DFT results

clean NiAl(110) surface, reaction C4H9S* → C4H9* + S* at a full inhibitor layer of butanethiol (bound by BuSH → C4H9S* + ½ H2; 6.5 per nm²), 0.92 nm² cell; transition-state theory on r2SCAN+rVV10 (remark: this method missed its lab check on layers' densities and losses; with estimated vibrations); Arrhenius activation energy of the forward reaction at 250 °C: 1.03 eV; log10 of the forward pre-exponential factor (in s⁻¹) at 250 °C: 13.1; log10 of the forward rate constant in s⁻¹ at 250 °C: 3.2; lg(rf / s⁻¹) per site, reverse reaction excluded, T = 250 °C: 3.2
bare W(110), reaction Ru(tmm)(CO)3 → C7H5O3Ru* + H* (by C-H scission; Ru(tmm)(CO)3 = tricarbonyl(trimethylenemethane)ruthenium) at a full inhibitor layer of butanethiol (bound by BuSH → C4H9S* + ½ H2; 6.1 per nm²), 1.48 nm² cell, gas at 10 Pa; transition-state theory on optB88-vdW//r2SCAN+rVV10 (remark: not checked against measurements; a structure isn't fully relaxed; from a constrained structure, not a true saddle; the final products' energy is unknown; with estimated vibrations); log10 of the site-normalized net reaction rate in s⁻¹ at 150 °C, with competing channels neglected: -54.8; log10 of the site-normalized net reaction rate in s⁻¹ at 250 °C, with competing channels neglected: -45.0; log10 of the site-normalized net reaction rate in s⁻¹ at 350 °C, with competing channels neglected: -38.3
bare Cu(111), reaction HfCp(OMe)3 → Hf(C5H5)(OMe)2* + OMe* (HfCp(OMe)3 = (cyclopentadienyl)trimethoxohafnium) at a full inhibitor layer of acetylacetone (enol) (bound by Hacac → C5H7O2* + ½ H2; 2.7 per nm²), less one molecule per cell,, 1.48 nm² cell, gas at 10 Pa; transition-state theory on optB88-vdW//r2SCAN+rVV10 (remark: not checked against measurements; a lower path may exist; the inhibitors move aside, over an unknown barrier; with estimated vibrations); Ea(from adsorbed state, 250 °C) in the Arrhenius rate law: 0.75 eV; log10 of the rate constant from the adsorbed state in s⁻¹ at 250 °C: 5.8; common logarithm of the rate coefficient for the reverse process (per second) at 250 °C: 11.7; lg(rf / s⁻¹) per site, reverse reaction excluded, T = 250 °C: -3.5
a-SiO2 with a surface OH coverage of 4.1 per nm², reaction O-[C3H9Si]* + Al(iBu)3 → O-Al(iBu)2* + [C3H9Si]iBu (Al(iBu)3 = triisobutylaluminium) at a full inhibitor layer of (dimethylamino)trimethylsilane (bound by SiMe3(NMe2) + H* → SiC3H9* + C2H7N; 2.8 per nm²), less one molecule per cell,, 1.45 nm² cell, gas at 10 Pa; transition-state theory on HSE06-D3(BJ)//r2SCAN+rVV10 (remark: not checked against measurements; one patch of a glass that a learned potential made; the slab has a lower form; with estimated vibrations); log10 of the rate constant from the adsorbed state in s⁻¹ at 250 °C: -12.3
hydroxylated monoclinic ZrO2(-111) facet bearing 4.5 bridging OH groups per square nanometer, reaction O-H* + Zr(NMe2)4 → O-Zr(NMe2)3* + HNMe2 (Zr(NMe2)4 = tetrakis(dimethylamido)zirconium) at a full inhibitor layer of aniline (bound by aniline + OH* → C6H6N* + H2O; 2.3 per nm²), less one molecule per cell,, 1.33 nm² cell, gas at 10 Pa; transition-state theory on HSE06-D3(BJ)//r2SCAN+rVV10 (remark: not checked against measurements; other bonds change too; with estimated vibrations); Ea(from adsorbed state, 250 °C) in the Arrhenius rate law: 0.02 eV; log10 of the rate constant from the adsorbed state in s⁻¹ at 250 °C: 12.9; common logarithm of the rate coefficient for the reverse process (per second) at 250 °C: 12.3; log10 of the reactive sticking probability at 250 °C: 0.0
AlN(0001), with NH2 on three in four of the top Al atoms and NH3 on the rest, carrying the product of Mo(C6H6)2 → Mo(C6H6)* + C6H6, H2 adsorbed, 1.00 nm² cell; transition-state theory on rev-vdW-DF2//r2SCAN+rVV10 (remark: not checked against measurements; the polar slab has an unscreened field; the precursor's own reaction is doubtful); log10 of the molecular desorption rate constant in s⁻¹ at 150 °C: 11.7; log10 of the molecular desorption rate constant in s⁻¹ at 250 °C: 11.6; log10 of the molecular desorption rate constant in s⁻¹ at 350 °C: 11.6; log10 of the molecular desorption rate constant in s⁻¹ at 450 °C: 11.5
Cu2O(100) with 5.6 bridging OH per nm² (a model of copper's native oxide), carrying the product of Mo(cht)(CO)3 → Mo(cht)(CO)2* + CO, reaction Mo(cht)(CO)2* + H2 → Mo(cht)(CO)(H2)* + CO, 1.43 nm² cell; rev-vdW-DF2//r2SCAN+rVV10 (remark: not checked against measurements; an unconfirmed saddle); energy of the transition state with respect to the separated reactants: 1.13 eV
amorphous HfO2 with 6.7 F per nm², MoCl5 adsorbed on a full inhibitor layer of (dimethylamino)trimethylsilane (bound by SiMe3(NMe2) + F* → C2H6N* + SiC3H9F; 2.5 per nm²), 1.19 nm² cell; transition-state theory on optB88-vdW//r2SCAN+rVV10 (remark: not checked against measurements; one patch of a glass that a learned potential made; the slab has a lower form; with estimated vibrations); Ea(molecular desorption, 400 °C) in the Arrhenius rate law: 0.92 eV; log10 of the molecular desorption rate constant in s⁻¹ at 250 °C: 7.6; log10 of the molecular desorption rate constant in s⁻¹ at 400 °C: 9.6; log10 of the molecular desorption rate constant in s⁻¹ at 550 °C: 10.9
clean Pt(111), tetrakis(dimethylamido)hafnium adsorbed on a full inhibitor layer of acetic acid (bound by AcOH → C2H3O2* + ½ H2; 7.2 per nm²), 1.67 nm² cell; transition-state theory on optB88-vdW//r2SCAN+rVV10 (remark: not checked against measurements; with estimated vibrations); log10 of the molecular desorption rate constant in s⁻¹ at 150 °C: 11.7
disordered RuO2 layer on Ru(0001), with 3.8 OH per nm² (a model of ruthenium's native oxide), reaction Ru(tmm)(CO)3 → Ru(tmm)(CO)2* + CO (Ru(tmm)(CO)3 = tricarbonyl(trimethylenemethane)ruthenium) at a full inhibitor layer of acetylacetone (enol) (bound by Hacac + OH* → C5H7O2* + H2O; 2.5 per nm²), 1.57 nm² cell; optB88-vdW//r2SCAN+rVV10 (remark: not checked against measurements; from a constrained structure, not a true saddle; its electronic state is in doubt; one patch of a glass that a learned potential made; the constraint may raise the top; the true top may be higher); energy of the transition state with respect to the separated reactants: 0.51 eV; activation energy Ea referenced to the adsorbed state: 1.68 eV; shift of the transition-state energy by the inhibitor, inhibited less uninhibited surface, each at its best site: 0.22 eV
bare Ru(0001), HfCl4 adsorbed on a full inhibitor layer of imidazole (bound by imidazole → C3H3N2* + ½ H2; 4.4 per nm²), 1.57 nm² cell, gas at 10 Pa; transition-state theory on optB88-vdW//r2SCAN+rVV10 (remark: not checked against measurements; with estimated vibrations); log10 of the equilibrium fractional coverage by the intact molecule at 250 °C, ignoring reactions: 0.0
4H-SiC(0001) with 1 ML of H (one atop each surface Si), reaction Si-H* + MoF6 → Si-MoF5* + HF, 0.98 nm² cell; rev-vdW-DF2//r2SCAN+rVV10 (remark: not checked against measurements; on the hexagonally stacked one of this polytype's two terraces); reaction energy to the adsorbed products, relative to the separated reactants: 1.53 eV; energy of the separated products relative to the separated reactants: 1.72 eV; desorption energy of the gaseous by-product: 0.18 eV
amorphous Si3N4 with 4.3 NH2 and 4.3 NH per nm², reaction [C6H5O]* + MoCl5 → Cl* + [C6H5O]MoCl4 at a full inhibitor layer of phenol (bound by phenol → C6H5O* + H*; 1.7 per nm²), less one molecule per cell,, 1.16 nm² cell; optB88-vdW//r2SCAN+rVV10 (remark: not checked against measurements; its edge-sharing tetrahedra may be unusually reactive; one patch of a glass that a learned potential made; the slab has a lower form); reaction energy to the adsorbed products, relative to the separated reactants: -1.11 eV; energy of the separated products relative to the separated reactants: -0.01 eV
amorphous MoO3 with 4.1 OH per nm² (a model of molybdenum's native oxide), carrying the product of O-H* + Ru(acac)3 → O-Ru(acac)2* + Hacac, H2 adsorbed, 1.46 nm² cell; transition-state theory on rev-vdW-DF2//r2SCAN+rVV10 (remark: not checked against measurements; one patch of a glass that a learned potential made; the precursor's own reaction is doubtful); log10 of the molecular desorption rate constant in s⁻¹ at 150 °C: 12.5; log10 of the molecular desorption rate constant in s⁻¹ at 250 °C: 12.5; log10 of the molecular desorption rate constant in s⁻¹ at 350 °C: 12.5; log10 of the molecular desorption rate constant in s⁻¹ at 450 °C: 12.4
clean TiN(100) surface, tris(methylcyclopentadienyl)yttrium adsorbed, 1.16 nm² cell; RPBE//r2SCAN+rVV10 (remark: not checked against measurements); non-dissociative adsorption energy (negative if bound): 0.53 eV
W(110), with half a layer of O in threefold hollows (2×1) versus amorphous SiO2 with 4.1 OH per nm², initial uptake of Mo(CO)6 with no inhibitor, precursor at 10 Pa; transition-state theory on optB88-vdW//r2SCAN+rVV10 (no better than guessing on published processes) (remark: r2SCAN+rVV10 missed its lab check on sticking probabilities; first steps on ideal surfaces, not a film's selectivity; one patch of a glass that a learned potential made; the limits are for a further step that takes 1 s or no time; the slab has a lower form; this approach missed its lab check on selectivity); lower limit of log10 of the uptake rate on O-covered W over that on SiO2 at 150 °C: -0.2; lower limit of log10 of the uptake rate on O-covered W over that on SiO2 at 250 °C: -2.9; lower limit of log10 of the uptake rate on O-covered W over that on SiO2 at 350 °C: -4.7; upper bound of the common logarithm of the ratio of the uptake rate on O-covered W to that on SiO2 at 150 °C: 5.3; upper bound of the common logarithm of the ratio of the uptake rate on O-covered W to that on SiO2 at 250 °C: 3.8; upper bound of the common logarithm of the ratio of the uptake rate on O-covered W to that on SiO2 at 350 °C: 2.9
θ-TaN(0001), with a full layer of NH in the places of the next N, aniline adsorbed, 0.89 nm² cell, gas at 10 Pa; transition-state theory on r2SCAN+rVV10 (remark: not checked against measurements; a structure isn't fully relaxed); log10 of the equilibrium fractional coverage by the intact molecule at 250 °C, ignoring reactions: -7.1
OH-terminated wurtzite ZnO(0001) with a bridging hydroxyl density of 5.6 nm⁻², reaction Ru(EtCp)2 → Ru(EtCp)* + EtCp* (Ru(EtCp)2 = bis(ethylcyclopentadienyl)ruthenium) at a full inhibitor layer of butanethiol (bound by BuSH + OH* → C4H9S* + H2O; 5.5 per nm²), 1.44 nm² cell, gas at 10 Pa; transition-state theory on r2SCAN+rVV10 (remark: not checked against measurements; from a constrained structure, not a true saddle; the final products' energy is unknown; the polar slab has an unscreened field; with estimated vibrations); log10 of the site-normalized net reaction rate in s⁻¹ at 150 °C, with competing channels neglected: -114.0; log10 of the site-normalized net reaction rate in s⁻¹ at 250 °C, with competing channels neglected: -92.4; log10 of the site-normalized net reaction rate in s⁻¹ at 350 °C, with competing channels neglected: -77.6
bare Ru(0001) vs. bare amorphous Al2O3, initial uptake of bis(cyclopentadienyl)ruthenium with no inhibitor, precursor at 10 Pa; transition-state theory on r2SCAN+rVV10 (no better than guessing on published processes) (remark: this method missed its lab check on sticking probabilities; first steps on ideal surfaces, not a film's selectivity; one patch of a glass that a learned potential made; the limits are for a further step that takes 1 s or no time; this approach missed its lab check on selectivity; uptake on Ru(0001) may be too high; uptake on bare Al2O3 may be too low); lower limit of log10 of the uptake rate on Ru(0001) over that on bare Al2O3 at 250 °C: 17.6; lower limit of log10 of the uptake rate on Ru(0001) over that on bare Al2O3 at 350 °C: 15.2; upper limit of log₁₀ of R(Ru(0001))/R(unterminated Al2O3) at T = 250 °C: 20.5; upper limit of log₁₀ of R(Ru(0001))/R(unterminated Al2O3) at T = 350 °C: 19.9
a-Si2N2O surface with 1.7 NH2 nm⁻², 3.4 OH nm⁻² and 3.4 NH nm⁻², reaction O-[C3H9Si]* + Ru(EtCp)2 → O-Ru(EtCp)* + [C3H9Si]EtCp (Ru(EtCp)2 = bis(ethylcyclopentadienyl)ruthenium) at a full inhibitor layer of (dimethylamino)trimethylsilane (bound by SiMe3(NMe2) + H* → SiC3H9* + C2H7N; 2.5 per nm²), 1.18 nm² cell, gas at 10 Pa; transition-state theory on ωB97M-V//r2SCAN+rVV10 (remark: not checked against measurements; from a constrained structure, not a true saddle; its edge-sharing tetrahedra may be unusually reactive; one patch of a glass that a learned potential made; the final products' energy is unknown; the slab has a lower form; with estimated vibrations); log10 of the site-normalized net reaction rate in s⁻¹ at 150 °C, with competing channels neglected: -57.2; log10 of the site-normalized net reaction rate in s⁻¹ at 250 °C, with competing channels neglected: -46.6; log10 of the site-normalized net reaction rate in s⁻¹ at 350 °C, with competing channels neglected: -39.4
Si(100)(2×1) saturated with one NH2/H pair per dimer (all NH2 on one side of the row), reaction N-H* + HfCl4 → N-HfCl3* + HCl at a full inhibitor layer of butanethiol (bound by BuSH + NH2* → C4H9S* + NH3; 3.4 per nm²), less one molecule per cell,, 1.18 nm² cell, gas at 10 Pa; transition-state theory on optB88-vdW//r2SCAN+rVV10 (remark: not checked against measurements; from a constrained structure, not a true saddle; with estimated vibrations); log10 of the site-normalized net reaction rate in s⁻¹ at 150 °C, with competing channels neglected: -3.8; log10 of the site-normalized net reaction rate in s⁻¹ at 250 °C, with competing channels neglected: -0.5; log10 of the site-normalized net reaction rate in s⁻¹ at 350 °C, with competing channels neglected: -0.1
(2×1)-reconstructed Si0.5Ge0.5(100) with each dimer atom capped by one H, reaction Ge-H* + SiH3Cl → Ge-Cl* + SiH4, 1.22 nm² cell, gas at 10 Pa; transition-state theory on optB88-vdW//r2SCAN+rVV10 (remark: r2SCAN+rVV10 missed its lab check on sticking probabilities; one random arrangement of the alloy); log10 of the site-normalized net reaction rate in s⁻¹ at 150 °C, with competing channels neglected: -12.0; log10 of the site-normalized net reaction rate in s⁻¹ at 250 °C, with competing channels neglected: -9.4; log10 of the site-normalized net reaction rate in s⁻¹ at 350 °C, with competing channels neglected: -7.7; log10 of the site-normalized net reaction rate in s⁻¹ at 450 °C, with competing channels neglected: -6.4
bare Mo(110), reaction MoF6 → MoF5* + F* at a full inhibitor layer of 3-hexyne (bound by hexyne → C6H9* + ½ H2; 3.3 per nm²), 1.54 nm² cell, gas at 10 Pa; transition-state theory on optB88-vdW//r2SCAN+rVV10 (remark: not checked against measurements; from a constrained structure, not a true saddle; the adsorbed precursor is ionized, so this holds only at about one per cell; the product can fall back, so it assumes a further step that takes 1 s; the rate leaves out the wait in a deeper state, so may be far too fast; the top may be a constrained point on the way into the layer; with estimated vibrations); log10 of the site-normalized net reaction rate in s⁻¹ at 250 °C, with competing channels neglected: 2.7; log10 of the site-normalized net reaction rate in s⁻¹ at 400 °C, with competing channels neglected: 0.6; log10 of the site-normalized net reaction rate in s⁻¹ at 550 °C, with competing channels neglected: -1.7
bare a-Al2O3, tricarbonyl(trimethylenemethane)ruthenium adsorbed, 1.11 nm² cell; ωB97M-V//r2SCAN+rVV10 (remark: not checked against measurements; one patch of a glass that a learned potential made; the adsorbed molecule has a nearly broken bond); non-dissociative adsorption energy (negative if bound): -1.36 eV
amorphous WO3 with 4.1 OH per nm² (a model of tungsten's native oxide), H2 adsorbed on a full inhibitor layer of acetic acid (bound by AcOH + OH* → C2H3O2* + H2O; 3.4 per nm²), 1.46 nm² cell, gas at 10 Pa; transition-state theory on ωB97M-V//r2SCAN+rVV10 (remark: r2SCAN+rVV10 missed its lab check on layers' densities and losses; one patch of a glass that a learned potential made; the reference surface relaxed to a lower form); log10 of the equilibrium fractional coverage by the intact molecule at 250 °C, ignoring reactions: -7.1
clean Ir(111), reaction Ru(EtCp)2 → Ru(EtCp)* + EtCp* (Ru(EtCp)2 = bis(ethylcyclopentadienyl)ruthenium) at a full inhibitor layer of aniline (bound by aniline → aniline*; 1.3 per nm²), less one molecule per cell,, 1.59 nm² cell, gas at 10 Pa; transition-state theory on rev-vdW-DF2//r2SCAN+rVV10 (remark: not checked against measurements; from a constrained structure, not a true saddle; with estimated vibrations); common logarithm of the rate coefficient for the reverse process (per second) at 250 °C: 4.5; log10 of the reactive sticking probability at 250 °C: 0.0
wurtzite CoO(0001) with 5.7 bridging OH per nm² (a model of cobalt's native oxide), tricarbonyl(trimethylenemethane)ruthenium adsorbed on a full inhibitor layer of butylphosphonic acid (bound by BuPO3H2 → PC4H10O3* + H*; 2.8 per nm²), 1.40 nm² cell, gas at 10 Pa; transition-state theory on HSE06-D3(BJ)//r2SCAN+rVV10 (remark: not checked against measurements; with estimated vibrations); log10 of the equilibrium fractional coverage by the intact molecule at 250 °C, ignoring reactions: -8.5
clean NiSi(010) (Pnma setting, b the shortest axis), reaction C4H9S* → C4H8 + SH* at a full inhibitor layer of butanethiol (bound by BuSH → C4H9S* + H*; 4.4 per nm²), 1.13 nm² cell; transition-state theory on r2SCAN+rVV10 (remark: this method missed its lab check on layers' densities and losses; the loss may only thin the layer; the slab has a lower form; with estimated vibrations); log10 of the site-normalized net reaction rate in s⁻¹ at 150 °C, with competing channels neglected: -2.9; log10 of the site-normalized net reaction rate in s⁻¹ at 250 °C, with competing channels neglected: 0.2; log10 of the site-normalized net reaction rate in s⁻¹ at 350 °C, with competing channels neglected: 2.4; log10 of the site-normalized net reaction rate in s⁻¹ at 450 °C, with competing channels neglected: 3.9